According to r²SCAN, BaB5O7F3 (Cmc21, no. 36) has a c-axis hole effective mass of 2.2 m0 and an effective mass of holes in the a direction of 30 m0.